Simulation summary

We ran r²SCAN on VPt2Al4 in R-3m (remark: not the ground state) and found that its net magnetic moment is 0.00 μB/atom. We ran HSE on hexagonal MnPtAl in P63/mmc and found that its net magnetic moment is 1.36 μB/atom. When tetragonal VPd2Ge in I4/mmm is calculated with GGA-PBEsol (remark: not the ground state), the net magnetic moment is 0.30 μB/atom. We ran TM on orthorhombic Fe3B in Pnma ((010) biaxial strain, ε = +2%) and found that its net magnetic moment is 1.53 μB/atom.